DFT results

PBEsol predicts that Bi3Sn4Mg2As (Cm) has a density of 7.463 g/cm³, a mean distance to the nearest neighbour of 2.952 Å, a lattice constant a of 17.12 Å, a lattice constant b of 4.699 Å, a lattice constant c of 6.783 Å and a β of the conventional cell of 92.15 °.